{"formula": "R3̄m CdCN₂(011̄2) with a Pnnm PtGe₂(110) overlayer", "xc": "r2SCAN+rVV10", "remark": "this method failed a lab check: work of separation", "work per unit area to separate the interface into two free surfaces [J/m2]": 0.48}